compound, symmetry, case, experimental value, theory, remark, result
Al4CO4, Cmc21, uniaxial strain ε = -1% along [100], "unstrained Al4CO4 (orthorhombic): refractive index = 2.01 (at 589 nm, greatest principal value)", DFT (PBEsol), -, strong-absorption edge at α = 10 × 10⁴ cm⁻¹ 5.080 eV; R(589 nm) 9.866 %; RI at 589 nm 1.916; absorption index k at 589 nm 0.000; RI at 193 nm 2.370; absorption index k at 193 nm 0.801
chalcopyrite CdGeP2, I-42d, +1.6% (110) biaxial strain, "unstrained CdGeP2 (chalcopyrite, I-42d): refractive index = 3.15 (at 10600 nm)", DFT (r2SCAN), -, strong-absorption edge at α = 10 × 10⁴ cm⁻¹ 2.003 eV; R(589 nm) 41.81 %; RI at 589 nm 4.492; absorption index k at 589 nm 0.845; RI at 193 nm 1.505; absorption index k at 193 nm 2.433
ordered In0.375Al0.625P0.125As0.875, Pm, -, -, hybrid DFT (HSE06), -, strong-absorption edge at α = 10 × 10⁴ cm⁻¹ 2.901 eV; R(589 nm) 29.26 %; RI at 589 nm 3.356; absorption index k at 589 nm 0.036; RI at 193 nm 1.629; absorption index k at 193 nm 2.771
BeCaO2, I-42d, +1.5% (001) biaxial strain, -, DFT (PBEsol), -, strong-absorption edge at α = 10 × 10⁴ cm⁻¹ 5.567 eV; R(589 nm) 11.03 %; RI at 589 nm 1.994; absorption index k at 589 nm 0.000; RI at 193 nm 2.570; absorption index k at 193 nm 0.732
ordered Sc0.5Ga0.5N, P-3m1, -, -, DFT (PBEsol), -, strong-absorption edge at α = 10 × 10⁴ cm⁻¹ 1.954 eV; R(589 nm) 32.30 %; RI at 589 nm 3.532; absorption index k at 589 nm 0.574; RI at 193 nm 2.588; absorption index k at 193 nm 2.125
Ag2ZnSnS4, I-42m, -, -, r2SCANh, -, strong-absorption edge at α = 10 × 10⁴ cm⁻¹ 2.519 eV; R(589 nm) 21.22 %; RI at 589 nm 2.686; absorption index k at 589 nm 0.226; RI at 193 nm 2.424; absorption index k at 193 nm 1.291
HfSn4S4Se6, P3m1, +2% (0001) biaxial strain, -, rev-vdW-DF2, -, strong-absorption edge at α = 10 × 10⁴ cm⁻¹ 1.511 eV; R(589 nm) 37.46 %; RI at 589 nm 3.728; absorption index k at 589 nm 1.222; RI at 193 nm 1.308; absorption index k at 193 nm 2.364
MnGaNO, Pca21, -, -, hybrid DFT (HSE06), not the ground state, strong-absorption edge at α = 10 × 10⁴ cm⁻¹ 4.566 eV; R(589 nm) 14.58 %; absorption index k at 589 nm 0.169; RI at 193 nm 2.534; absorption index k at 193 nm 0.694
Ga4Al2N5P, Cm, pressure: 6 GPa, -, LAK, -, strong-absorption edge at α = 10 × 10⁴ cm⁻¹ 4.232 eV; R(589 nm) 17.41 %; RI at 589 nm 2.432; absorption index k at 589 nm 0.006; RI at 193 nm 2.937; absorption index k at 193 nm 1.162
LuTaSe4, P2/c, -, -, DFT (PBEsol), -, strong-absorption edge at α = 10 × 10⁴ cm⁻¹ 1.077 eV; R(589 nm) 40.93 %; RI at 589 nm 3.615; absorption index k at 589 nm 1.783; RI at 193 nm 1.749; absorption index k at 193 nm 2.050
Na3CrH6, C2/m, "-1.5% equibiaxial strain in (001), other strain components zero", -, DFT (PBEsol), -, strong-absorption edge at α = 10 × 10⁴ cm⁻¹ 3.290 eV; R(589 nm) 12.62 %; RI at 589 nm 2.102; absorption index k at 589 nm 0.000; RI at 193 nm 1.811; absorption index k at 193 nm 1.358
GaBr2, C2/m, at 3 GPa, -, GW (G₀W₀@r2SCAN), -, strong-absorption edge at α = 10 × 10⁴ cm⁻¹ 4.829 eV; R(589 nm) 12.13 %; RI at 589 nm 2.069; absorption index k at 589 nm 0.000; RI at 193 nm 2.350; absorption index k at 193 nm 0.785
trirutile MgBi2O6, -, -, -, r2SCANh, -, strong-absorption edge at α = 10 × 10⁴ cm⁻¹ 2.685 eV; R(589 nm) 18.58 %; RI at 589 nm 2.464; absorption index k at 589 nm 0.324; RI at 193 nm 1.856; absorption index k at 193 nm 0.817
Ba5Bi2OSe, P4/mmm, -, -, DFT (PBEsol), -, strong-absorption edge at α = 10 × 10⁴ cm⁻¹ 1.342 eV; R(589 nm) 32.49 %; RI at 589 nm 3.004; absorption index k at 589 nm 1.330; RI at 193 nm 1.082; absorption index k at 193 nm 1.547
Ca5Bi2O2, P4/mmm, +2.4% (001) biaxial strain, -, GW (G₀W₀@HSE06), -, strong-absorption edge at α = 10 × 10⁴ cm⁻¹ 2.678 eV; R(589 nm) 23.59 %; RI at 589 nm 2.889; absorption index k at 589 nm 0.000; RI at 193 nm 1.364; absorption index k at 193 nm 2.215
Mg5HgS4Se2, P3m1, -4.5% (11-20) biaxial strain, -, DFT (PBEsol), -, strong-absorption edge at α = 10 × 10⁴ cm⁻¹ 3.182 eV; R(589 nm) 18.16 %; RI at 589 nm 2.474; absorption index k at 589 nm 0.151; RI at 193 nm 2.223; absorption index k at 193 nm 1.802
Hf4ZrTiN4O6, Cm, at 4 GPa, -, DFT (r2SCAN), -, strong-absorption edge at α = 10 × 10⁴ cm⁻¹ 2.970 eV; R(589 nm) 18.81 %; RI at 589 nm 2.531; absorption index k at 589 nm 0.000; RI at 193 nm 2.445; absorption index k at 193 nm 1.035
MgHg2S3, Cc, -, -, DFT (r2SCAN), -, strong-absorption edge at α = 10 × 10⁴ cm⁻¹ 2.470 eV; R(589 nm) 22.39 %; RI at 589 nm 2.758; absorption index k at 589 nm 0.302; RI at 193 nm 2.384; absorption index k at 193 nm 1.248
SeOCl2, P21/m, at 2 GPa, -, HSEsol, -, strong-absorption edge at α = 10 × 10⁴ cm⁻¹ 4.270 eV; R(589 nm) 13.73 %; RI at 589 nm 2.177; absorption index k at 589 nm 0.000; RI at 193 nm 1.462; absorption index k at 193 nm 1.212
Sr2SH2, I4/mmm, -, -, DFT (r2SCAN), -, strong-absorption edge at α = 10 × 10⁴ cm⁻¹ 3.984 eV; R(589 nm) 14.00 %; RI at 589 nm 2.195; absorption index k at 589 nm 0.000; RI at 193 nm 2.374; absorption index k at 193 nm 1.744
Cs2RbAsF6, Fm-3m, -, -, evGW@r2SCAN, -, strong-absorption edge at α = 10 × 10⁴ cm⁻¹ 7.935 eV; R(589 nm) 4.088 %; RI at 589 nm 1.507; absorption index k at 589 nm 0.000; RI at 193 nm 1.651; absorption index k at 193 nm 0.000
ordered IrBiTe0.25S0.75, R3, -, -, MS-B86bl, -, strong-absorption edge at α = 10 × 10⁴ cm⁻¹ 1.246 eV; R(589 nm) 53.27 %; RI at 589 nm 4.757; absorption index k at 589 nm 2.753; RI at 193 nm 1.587; absorption index k at 193 nm 2.451
NaGaTe2, P-4m2, "+1% equibiaxial strain in (001), other strain components zero", -, DFT (PBEsol), -, strong-absorption edge at α = 10 × 10⁴ cm⁻¹ 2.283 eV; R(589 nm) 27.67 %; RI at 589 nm 3.182; absorption index k at 589 nm 0.326; RI at 193 nm 1.403; absorption index k at 193 nm 2.118
Cd5Pb3S7Te, Cm, -, -, DFT (r2SCAN), -, strong-absorption edge at α = 10 × 10⁴ cm⁻¹ 2.519 eV; R(589 nm) 26.55 %; RI at 589 nm 3.126; absorption index k at 589 nm 0.041; RI at 193 nm 1.685; absorption index k at 193 nm 1.772
Ca2HgO2I2, C2/m, -, -, DFT (r2SCAN), -, strong-absorption edge at α = 10 × 10⁴ cm⁻¹ 3.795 eV; R(589 nm) 15.10 %; RI at 589 nm 2.271; absorption index k at 589 nm 0.000; RI at 193 nm 2.511; absorption index k at 193 nm 2.007
Sc2PbZrO6, R3, -, -, GW (G₀W₀@r2SCAN), -, strong-absorption edge at α = 10 × 10⁴ cm⁻¹ 4.811 eV; R(589 nm) 14.52 %; RI at 589 nm 2.231; absorption index k at 589 nm 0.000; RI at 193 nm 2.999; absorption index k at 193 nm 1.179
Zr2SOH2Br2, Pm, "[100], [010] shear strain component = +2.4%", -, rev-vdW-DF2, -, strong-absorption edge at α = 10 × 10⁴ cm⁻¹ 2.619 eV; R(589 nm) 25.40 %; RI at 589 nm 3.032; absorption index k at 589 nm 0.000; RI at 193 nm 1.766; absorption index k at 193 nm 1.923
ordered K0.5Na0.5Zn0.5Cd0.5Sb0.5P0.5, P3m1, -, -, GW (G₀W₀@HSE06), -, strong-absorption edge at α = 10 × 10⁴ cm⁻¹ 2.115 eV; R(589 nm) 30.39 %; RI at 589 nm 3.389; absorption index k at 589 nm 0.459; RI at 193 nm 1.157; absorption index k at 193 nm 1.576
BiNbO4, C2/c, -, -, DFT (PBEsol), -, strong-absorption edge at α = 10 × 10⁴ cm⁻¹ 2.774 eV; R(589 nm) 24.59 %; RI at 589 nm 2.968; absorption index k at 589 nm 0.000; RI at 193 nm 2.251; absorption index k at 193 nm 1.754
Cd3MnS3Se, Amm2, -, -, hybrid DFT (HSE06), -, strong-absorption edge at α = 10 × 10⁴ cm⁻¹ 3.432 eV; R(589 nm) 20.28 %; RI at 589 nm 2.637; absorption index k at 589 nm 0.054; RI at 193 nm 2.516; absorption index k at 193 nm 1.235
Sr2SnO4, P42/ncm, -, -, BEEF-vdW, -, strong-absorption edge at α = 10 × 10⁴ cm⁻¹ 3.734 eV; R(589 nm) 12.18 %; RI at 589 nm 2.072; absorption index k at 589 nm 0.000; RI at 193 nm 2.225; absorption index k at 193 nm 0.875
zinc-blende MgTe, -, uniaxial strain ε = -1.5% along [111], -, TASK, -, strong-absorption edge at α = 10 × 10⁴ cm⁻¹ 5.482 eV; R(589 nm) 12.06 %; RI at 589 nm 2.064; absorption index k at 589 nm 0.000; RI at 193 nm 3.321; absorption index k at 193 nm 2.130